crystal, system, theory, remark, result
amorphous In-Ga-Zn-O (In:Ga:Zn = 2:1:3), "Ga atom (bonded to 4 O; 2.83 Å from the defect) at interstitial H (charge -1; as H on metal; nearest metals In at 1.7 Å, Ga at 2.6 Å, Zn at 2.7 Å, Ga at 2.8 Å and Zn at 3.1 Å)", DFT-r2SCAN, such values missed their lab check; a learned potential made the glass; usually not the lowest form at this charge; includes a lasting rearrangement of the glass, quadrupole coupling C_Q of ⁷¹Ga 16.5 MHz; field-gradient asymmetry η 0.66
HfCl4 adsorbed on α-cristobalite SiO2(101) with 4.9 OCH3 per nm², 0.61 intact molecules per nm², r²SCAN+rVV10, "distant slab atoms move, so it may depend on the cell's size", shortest bond from adsorbate Hf to surface O 2.28 Å; largest change in Hf-Cl bond length on adsorption 0.102 Å
amorphous In-Ga-Zn-O (In:Ga:Zn = 2:1:1), "In atom (bonded to 4 O and 1 H; to 6 O without the defect; 2.10 Å from the defect) at an O vacancy holding one H (charge +1; as H on metal; the missing O was bonded to 2 In and 1 Ga; nearest metals In at 2.1 Å, In at 2.4 Å, Zn at 2.6 Å, Ga at 2.7 Å and Zn at 3.1 Å)", DFT-r2SCAN, "not checked against measurements; a learned potential made the glass; without the cell's charged background, about 0.2 eV higher per unit of positive charge; with the core hole its sign may differ", initial-state In 1s binding-energy shift (relative to its element's mean in the defect-free film) 0.32 eV; initial-state In 1s binding-energy shift (relative to the same atom without the defect) 0.20 eV
a-InGaZnO4 (cooling rate 270 K/ps), "O atom (bonded to 2 In and 1 Ga; 3.01 Å from the defect) at interstitial H (charge +1; as a hydroxyl; nearest metals Zn at 2.6 Å, Ga at 2.7 Å, In at 2.7 Å, Zn at 2.7 Å and Zn at 2.8 Å)", DFT-r2SCAN, "not checked against measurements; a learned potential made the glass; without the cell's charged background, about 0.2 eV higher per unit of positive charge; with the core hole its sign may differ", initial-state O 1s binding-energy shift (relative to its element's mean in the defect-free film) -0.01 eV; initial-state O 1s binding-energy shift (relative to the same atom without the defect) -0.05 eV